Computed values

formula	case	functional	remark	result
Si₂H₆* → 2 SiH₃* on O-precovered Ru(0001) (5.9 O/nm²)	lateral cell area: 1.02 nm²	harmonic transition-state theory on rev-vdW-DF2	this method missed its lab check on clean surfaces' barriers; an adsorbate has partly split; it may split as it lands	log10 of the rate constant of the forward reaction in s⁻¹ at 200 °C 7.2; log10 of the rate constant of the forward reaction in s⁻¹ at 300 °C 8.2; log10 of the rate constant of the forward reaction in s⁻¹ at 400 °C 8.9
dissociation of adsorbed MoF into adsorbed Mo and F on Mo(111)	-	harmonic transition-state theory on r2SCAN+rVV10//rev-vdW-DF2	the same calculation in rev-vdW-DF2 missed its lab check on barriers	log10 of the rate constant of the forward reaction in s⁻¹ at 200 °C 6.5; log10 of the rate constant of the forward reaction in s⁻¹ at 300 °C 7.7; log10 of the rate constant of the forward reaction in s⁻¹ at 400 °C 8.4; log10 kb (s⁻¹ per site, unit coverages) at 300 °C 10.9